Computed values

compound, space group, system, theory, remark, result
tetragonal CuCd2GaSe4, I-42m, -, r2SCAN + spin-orbit coupling, "The undoped crystal's own electrons and holes change the coefficient by 10 μV/K or more up to 10¹⁸ per cm³ at 600 K and up to 10¹⁹ at 900 K, and the second set's often at heavier doping and lower temperature too. Those values, of which some even have their sign reversed, hang on the gap, and on giving electrons and holes the same relaxation time. r2SCAN usually makes a gap too narrow. HSE06 gives these bands a gap of 1.29 eV", "a-axis Seebeck coefficient αa (undoped, T = 300 K) -814 μV K⁻¹; a-axis Seebeck coefficient αa (undoped, T = 600 K) -395 μV K⁻¹; a-axis Seebeck coefficient αa (undoped, T = 900 K) -260 μV K⁻¹; intrinsic Seebeck coefficient along the c axis at 300 K -751 μV K⁻¹; intrinsic Seebeck coefficient along the c axis at 600 K -369 μV K⁻¹; intrinsic Seebeck coefficient along the c axis at 900 K -246 μV K⁻¹"
hexagonal V2Cu3Sb4, P63/mmc, -, r²SCAN, -, dω_max/dP 5.4 cm-1/GPa; Grueneisen coefficient of the highest-lying vibrational mode 1.71; minimum mode Grüneisen parameter for frequencies at or above 50 cm-1 1.2; B0 97 GPa
Cu2ZnO3, Pmmn, -, r2SCAN and HSE06, -, strongest infrared line wavenumber 478 cm^-1; band strength A of the most intense IR absorption 1073 km/mol; combined IR intensity of all vibrational modes 2996 km/mol; maximum polar LO phonon wavenumber 648 cm^-1
Cu3Au-type Mn3Ge, -, at 300 K, r²SCAN, "metallic, and in good metals electrons carry most of the heat; the lattice part leaves out scattering by electrons, so may be too high", phonon thermal conductivity (κph) 17 W/mK; kL (no isotope scattering) 18 W/mK; lattice contribution to the thermal conductivity with 100 nm grains 14 W/mK; phonon thermal diffusivity Dph 6.2 mm²/s; isochoric heat capacity Cv 2.80 MJ/(m³ K); heat-capacity-weighted anharmonic phonon linewidth as a percentage of frequency 0.75
tetragonal ZrVGe, I4/mmm, -, r²SCAN, -, zirconium phonon band centre 178 cm^-1; vanadium phonon band centre 220 cm^-1; germanium phonon band centre 200 cm^-1
NaZn(CO3)(OH), Pc, holes, r2SCAN + spin-orbit coupling, -, "S (300 K, doping 1e+18 cm⁻³) 695 μV K⁻¹; S (300 K, doping 1e+19 cm⁻³) 497 μV K⁻¹; S (300 K, doping 1e+20 cm⁻³) 304 μV K⁻¹; S (300 K, doping 1e+21 cm⁻³) 142 μV K⁻¹"
orthorhombic Cd2ZnSe2S, Cmc21, -, r2SCAN+rVV10, -, cadmium phonon band centre 100 cm^-1; zinc phonon band centre 146 cm^-1; selenium phonon band centre 152 cm^-1; sulfur phonon band centre 259 cm^-1
Hg3BeS4, I-42m, electrons, HSE06 + spin-orbit coupling, -, "S (300 K, doping 1e+18 cm⁻³) -246 μV K⁻¹; S (300 K, doping 1e+19 cm⁻³) -90 μV K⁻¹; S (300 K, doping 1e+20 cm⁻³) -25 μV K⁻¹"
tetragonal Ba2CaWO6, I4/m, -, r²SCAN, -, energy above the convex hull 0.0 meV/atom; cohesive energy per atom 6.19 eV/atom; calculated density 6.66 g/cc; ΔHf (incl. SOC) -3.068 eV/atom
orthorhombic CaSn2Te3, Immm, at 300 K, r2SCAN+rVV10, -, intragranular κ_lat along the a axis (grain size 100 nm) 1.2 W/mK; b-axis κph within one 100 nm crystallite 2.0 W/mK; intragranular κ_lat along the c axis (grain size 100 nm) 0.96 W/mK
DyAuIn, P-62m, -, r²SCAN, -, intraband plasma frequency Ωp 3.4 eV; root-mean-square Fermi velocity 0.56 ×10⁶ m/s; logarithmic average phonon frequency ω_log 7.3 meV; coupling-weighted RMS phonon energy 9.7 meV; EPC constant λ × second moment of the phonon energy ⟨ω²⟩ 28 meV²; energy below which phonons contribute 50% of the EPC constant λ 7.7 meV
orthorhombic KP4N7, Pnma, -, r²SCAN, -, rms vibrational amplitude of potassium along a single axis at T = 298 K 0.123 angstrom; rms vibrational amplitude of phosphorus along a single axis at T = 298 K 0.055 angstrom; rms vibrational amplitude of nitrogen along a single axis at T = 298 K 0.075 angstrom
CsRu2As2, I4/mmm, -, r²SCAN, -, intraband plasma frequency Ωp 3.0 eV; root-mean-square Fermi velocity 0.40 ×10⁶ m/s; logarithmic average phonon frequency ω_log 12 meV; coupling-weighted RMS phonon energy 19 meV; EPC constant λ × second moment of the phonon energy ⟨ω²⟩ 110 meV²; energy below which phonons contribute 50% of the EPC constant λ 13 meV
monoclinic BaIr4S8, C2/m, -, r²SCAN, -, calculated Eg (direct) 1.18 eV; calculated E_gap with SO coupling 1.06 eV
monoclinic Cu2HgSnTe3Se, Cm, -, HSE06 + spin-orbit coupling, -, Seebeck coefficient along the most conductive principal axis at 300 K without doping -118 μV K⁻¹; Seebeck coefficient along the most conductive principal axis at 600 K without doping -111 μV K⁻¹; Seebeck coefficient along the most conductive principal axis at 900 K without doping -100 μV K⁻¹; Seebeck coefficient S of the undoped material at 300 K along the axis of second-highest conductivity -156 μV K⁻¹; Seebeck coefficient S of the undoped material at 600 K along the axis of second-highest conductivity -100 μV K⁻¹; Seebeck coefficient S of the undoped material at 900 K along the axis of second-highest conductivity -80 μV K⁻¹
K2ThTeO6, Fm-3m, at 600 K, r²SCAN, -, median free path of the heat carriers 9.1 nm; κ-weighted median phonon speed 3.0 km/s; median lifetime of heat-carrying phonons 3.2 ps
rhombohedral Cu2Cr3HfSe8, R-3m, at 600 K, r²SCAN, "metallic, and in good metals electrons carry most of the heat; the lattice part leaves out scattering by electrons, so may be too high", lattice thermal conductivity κL in the a direction 2.6 W/mK; phonon thermal conductivity along b 2.6 W/mK; lattice thermal conductivity κl in the c direction 2.1 W/mK
Cr2GeC MAX phase, P63/mmc, -, r²SCAN, -, magnetic moment per atom 0.00 μ_B/atom
hexagonal W3Te2Se4, P-6m2, -, r2SCAN and r2SCAN+rVV10, -, ε(0) 12.7
tetragonal UNCl, P4/nmm, at 300 K, r²SCAN, -, phonon thermal conductivity (κph) 5.8 W/mK; kL (no isotope scattering) 5.9 W/mK; lattice contribution to the thermal conductivity with 100 nm grains 4.7 W/mK; phonon thermal diffusivity Dph 2.9 mm²/s; isochoric heat capacity Cv 2.00 MJ/(m³ K); heat-capacity-weighted anharmonic phonon linewidth as a percentage of frequency 2.3
chalcopyrite AgAlSe2, -, Se 3d5/2 core level, HSE, -, binding energy with respect to the top of the valence band 52.72 eV
tetragonal Ta4FeP, P4/mcc, -, r²SCAN, -, average on-site harmonic force constant for tantalum 188 N/m; average on-site harmonic force constant for iron 155 N/m; average on-site harmonic force constant for phosphorus 189 N/m
NiNb2O6, P321, at 600 K, r2SCAN+U, -, phonon thermal conductivity (κph) 2.7 W/mK; kL (no isotope scattering) 2.7 W/mK; lattice contribution to the thermal conductivity with 100 nm grains 2.4 W/mK; phonon thermal diffusivity Dph 0.77 mm²/s; isochoric heat capacity Cv 3.47 MJ/(m³ K); heat-capacity-weighted anharmonic phonon linewidth as a percentage of frequency 6.7
chalcopyrite CdSiAs2, I-42d, -, r²SCAN, -, dimensionless Fröhlich hole–LO-phonon coupling strength 0.17; Fröhlich α for electrons 0.10